{"compound": "amorphous SiO2 surface with an OH density of 4.1 nm⁻²", "system": "reaction [CH3O3S]* + Mo(CO)6 → [CH3O3S]Mo(CO)5* + CO at a full inhibitor layer of methanesulfonic acid (bound by MeSO3H + OH* → CH3SO3* + H2O; 3.4 per nm²), 1.45 nm² supercell", "method": "optB88-vdW//r²SCAN+rVV10", "remark": "not checked against measurements; one patch of a glass that a learned potential made; the slab has a lower form", "TS energy relative to separated reactants [eV]": 0.72, "reaction barrier from the adsorbed state [eV]": 1.50, "energy of the adsorbed products relative to the separated reactants [eV]": 0.26, "overall reaction energy, separated reactants to separated products [eV]": 0.50}